Computed values

(001) theta-CuGa<sub>2</sub> surface in P4/mmm, No. 123, 17.3 Å film | v2-sregTM | density of states N(E) averaged over approximately E<sub>F</sub> ± 0.2 eV 0.380 states/eV per atom
SrLaGa<sub>2</sub> in P-1, No. 2 | r2SCAN | unit-cell edge length a 4.361 Å | b 6.353 Å | c-axis lattice parameter 9.098 Å
SiSbSe<sub>3</sub> in R-3, No. 148 | rVV10 | min. optical phonon freq. at Γ (imag. as negative) 35.87 1/cm
ZrTa<sub>2</sub>Ir<sub>2</sub>Ga<sub>2</sub> in R-3m, No. 166 | r²SCAN+SOC | density of states N(E) averaged over approximately E<sub>F</sub> ± 0.2 eV 0.235 states/eV per atom
TaMo3CN in Imm2, (100) surface, 6.4 Å film | r2SCAN | workfunction 4.12 eV
Mo4S5Se2Te in Pm, sheet, 1 layer | SCAN+rVV10 (remark: doubtful: it includes the strain energy of another functional's geometry) | formation energy per atom -0.76 eV atom⁻¹
A15 Nb3Al in Pm-3n, Au substituting for Nb, 1 in 24 | rev-vdW-DF2 (remark: doubtful: it includes the strain energy of another functional's geometry) | energy of substitution -0.62 eV
CoPt<sub>3</sub> in I4/mmm, No. 139 | r2SCAN | density of states N(E) averaged over approximately E<sub>F</sub> ± 0.2 eV 1.011 states/eV per atom | Fermi-surface average of v<sub>F</sub> 3.210 10⁵ m/s | spin polarization around the Fermi energy -30.39 % | maximum local spin moment 2.207 Bohr magnetons [expt.: CoPt3 (L1_2 ordered, Pm-3m): ordered moment = 1.64 μB (for Co, bulk, chemically ordered, polarized neutron scattering)]
LiBaP in P63/mmc, neutral Li vacancy, 24-atom cell, from the pure elements | optPBE-vdW | formation enthalpy 1.59 eV
ordered In<sub>0.125</sub>Ga<sub>0.875</sub>P<sub>0.625</sub>As<sub>0.375</sub> in Pm, No. 6, Sn at the Ga position (SnGa) (site 2 of 7), 1 in 28 | HSE06 (remark: doubtful: it includes the strain energy of another functional's geometry) | energy of substitution 2.13 eV
In<sub>4</sub>Ga<sub>2</sub>AsSb<sub>5</sub> in P3m1, No. 156, Hg at the In position (HgIn) (site 2 of 4), 1 in 12 | r²SCAN+rVV10 | energy of substitution 0.85 eV
Na<sub>2</sub>AlScTeSe<sub>3</sub> in C2/m, No. 12 | PET-OMat-S (machine-learned potential) | isotropic aggregate V<sub>S</sub> 2.414 km s⁻¹ | Debye temperature from elastic constants 275.4 K